{"formula": "TlRuBrCl6", "sg": "P1, #1", "xc": "r²SCAN+rVV10", "mean energy of the filled bromine 4p states measured from the valence band edge [eV]": -2.86, "3p orbital population per Cl atom (occupied states)": 5.3, "mean energy of the filled chlorine 3p states measured from the valence band edge [eV]": -2.86}
{"formula": "BaYMnSe4", "sg": "P-1, #2", "xc": "r²SCAN+rVV10", "mean energy of the filled selenium 4p states measured from the valence band edge [eV]": -2.34}
{"formula": "Fr2LiInSb2", "sg": "Ibam, #72", "xc": "r²SCAN+rVV10", "mean energy of the filled antimony 5p states measured from the valence band edge [eV]": -1.47}
{"formula": "Tl6TeI2Cl2", "sg": "C2/m, #12", "xc": "r²SCAN+rVV10", "mean energy of the filled tellurium 5p states measured from the valence band edge [eV]": -1.22, "5p orbital population per I atom (occupied states)": 5.2, "mean energy of the filled iodine 5p states measured from the valence band edge [eV]": -2.10, "3p orbital population per Cl atom (occupied states)": 5.4, "mean energy of the filled chlorine 3p states measured from the valence band edge [eV]": -2.92}
{"formula": "CuInTeS", "sg": "I212121, #24", "xc": "r²SCAN+rVV10", "mean energy of the filled tellurium 5s states measured from the valence band edge [eV]": -11.61, "5p orbital population per Te atom (occupied states)": 4.5, "mean energy of the filled tellurium 5p states measured from the valence band edge [eV]": -3.18, "3p orbital population per S atom (occupied states)": 4.7, "mean energy of the filled sulfur 3p states measured from the valence band edge [eV]": -4.16}
{"formula": "Rb2Li2PuSe4", "sg": "C2/m", "xc": "r²SCAN+rVV10", "mean energy of the filled selenium 4p states measured from the valence band edge [eV]": -1.45}
{"formula": "BaGa2SnS6", "sg": "C2/c, #15", "xc": "r²SCAN+rVV10", "mean energy of the filled tin 5s states measured from the valence band edge [eV]": -7.84, "5p orbital population per Sn atom (occupied states)": 1.9, "3p orbital population per S atom (occupied states)": 4.7, "mean energy of the filled sulfur 3p states measured from the valence band edge [eV]": -2.08}
{"formula": "K2CeI6", "sg": "R-3, #148", "xc": "r²SCAN+rVV10", "mean energy of the filled iodine 5p states measured from the valence band edge [eV]": -1.01}
{"formula": "Tl2BaSn2S4", "sg": "C2/m, #12", "xc": "r²SCAN+rVV10", "mean energy of the filled tin 5s states measured from the valence band edge [eV]": -6.85, "5p orbital population per Sn atom (occupied states)": 2.0, "3p orbital population per S atom (occupied states)": 4.8, "mean energy of the filled sulfur 3p states measured from the valence band edge [eV]": -2.95}
{"formula": "Rb3Na2TlBi2", "sg": "P3m1, #156", "xc": "r²SCAN+rVV10", "mean energy of the filled bismuth 6s states measured from the valence band edge [eV]": -9.62, "6p orbital population per Bi atom (occupied states)": 4.4, "mean energy of the filled bismuth 6p states measured from the valence band edge [eV]": -0.93}
{"formula": "Rb3GdBr6", "sg": "C2, #5", "xc": "r²SCAN+rVV10", "mean energy of the filled bromine 4p states measured from the valence band edge [eV]": -0.72}
{"formula": "Cs3Pb2I5Cl2", "sg": "I4/mmm, #139", "xc": "r²SCAN+rVV10", "mean energy of the filled iodine 5p states measured from the valence band edge [eV]": -1.72, "3p orbital population per Cl atom (occupied states)": 5.7, "mean energy of the filled chlorine 3p states measured from the valence band edge [eV]": -2.22}
{"formula": "KSr2AcS4", "sg": "P2/m, #10", "xc": "r²SCAN+rVV10", "mean energy of the filled sulfur 3p states measured from the valence band edge [eV]": -1.27}
{"formula": "Tl3AgMn2Cl8", "sg": "P-3m1, #164", "xc": "r²SCAN+U+rVV10", "mean energy of the filled manganese 3d states measured from the valence band edge [eV]": -3.02, "3p orbital population per Cl atom (occupied states)": 5.6, "mean energy of the filled chlorine 3p states measured from the valence band edge [eV]": -2.62}
{"formula": "CuAlSeS", "sg": "Cc, #9", "xc": "r2SCAN", "mean energy of the filled sulfur 3p states measured from the valence band edge [eV]": -4.44}
{"formula": "K4SnS4", "sg": "P42/nmc, #137", "xc": "r²SCAN+rVV10", "mean energy of the filled sulfur 3p states measured from the valence band edge [eV]": -0.92}
{"formula": "LaTeCl", "sg": "Pnma, #62", "xc": "r²SCAN+rVV10", "mean energy of the filled tellurium 5p states measured from the valence band edge [eV]": -1.54, "3p orbital population per Cl atom (occupied states)": 5.4, "mean energy of the filled chlorine 3p states measured from the valence band edge [eV]": -4.46}
{"formula": "Cd3SnBr8", "sg": "R-3m", "xc": "r²SCAN+rVV10", "mean energy of the filled bromine 4p states measured from the valence band edge [eV]": -2.63}
{"formula": "Sr2GeSe2S2", "sg": "P21/m", "xc": "r²SCAN+rVV10", "mean energy of the filled sulfur 3p states measured from the valence band edge [eV]": -2.41}
{"formula": "Ag15Nb2V3S20", "sg": "P-42m, #111", "xc": "r²SCAN+rVV10", "mean energy of the filled sulfur 3p states measured from the valence band edge [eV]": -3.39}
{"formula": "SrYAuTe3", "sg": "Pnma, #62", "xc": "r²SCAN+rVV10", "mean energy of the filled tellurium 5p states measured from the valence band edge [eV]": -2.74}
{"formula": "K2MgHf2Te6", "sg": "C2/m, #12", "xc": "r²SCAN+rVV10", "mean energy of the filled tellurium 5p states measured from the valence band edge [eV]": -2.34}
{"formula": "AgMoBrCl6", "sg": "P1, #1", "xc": "r²SCAN+rVV10", "mean energy of the filled chlorine 3p states measured from the valence band edge [eV]": -3.02}
{"formula": "NaTl2HgCl5", "sg": "Cmc21, #36", "xc": "r²SCAN+rVV10", "mean energy of the filled chlorine 3p states measured from the valence band edge [eV]": -2.08}
{"formula": "CaYAgTe2S", "sg": "Cmcm, #63", "xc": "r²SCAN+rVV10", "mean energy of the filled tellurium 5p states measured from the valence band edge [eV]": -2.26, "3p orbital population per S atom (occupied states)": 5.0, "mean energy of the filled sulfur 3p states measured from the valence band edge [eV]": -3.37}
{"formula": "Tl3AtBr2", "sg": "Immm, #71", "xc": "r²SCAN+rVV10", "mean energy of the filled bromine 4p states measured from the valence band edge [eV]": -2.34}
{"formula": "RbBiIn2Br6", "sg": "R3, #146", "xc": "r²SCAN+rVV10", "mean energy of the filled indium 5s states measured from the valence band edge [eV]": -2.17, "5p orbital population per In atom (occupied states)": 0.8, "4p orbital population per Br atom (occupied states)": 5.4, "mean energy of the filled bromine 4p states measured from the valence band edge [eV]": -2.07}
{"formula": "Cs2Ag2USe4", "sg": "C2/m, #12", "xc": "r²SCAN+rVV10", "mean energy of the filled uranium 5f states measured from the valence band edge [eV]": -0.79, "4p orbital population per Se atom (occupied states)": 4.8, "mean energy of the filled selenium 4p states measured from the valence band edge [eV]": -2.65}
{"formula": "K3Ba2NpSe6", "sg": "C2/m, #12", "xc": "r²SCAN+rVV10", "mean energy of the filled neptunium 5f states measured from the valence band edge [eV]": -0.93, "4p orbital population per Se atom (occupied states)": 5.0, "mean energy of the filled selenium 4p states measured from the valence band edge [eV]": -1.28}
{"formula": "KNa3Pa2Se6", "sg": "C2/m, #12", "xc": "r²SCAN+rVV10", "mean energy of the filled selenium 4p states measured from the valence band edge [eV]": -2.83}
{"formula": "K3CrPu2Se6", "sg": "C2/m, #12", "xc": "r²SCAN+rVV10", "mean energy of the filled plutonium 5f states measured from the valence band edge [eV]": -0.85, "4p orbital population per Se atom (occupied states)": 4.7, "mean energy of the filled selenium 4p states measured from the valence band edge [eV]": -2.73}
{"formula": "Cs3Ge2Cl9", "sg": "P3m1", "xc": "r²SCAN+rVV10", "mean energy of the filled chlorine 3p states measured from the valence band edge [eV]": -2.51}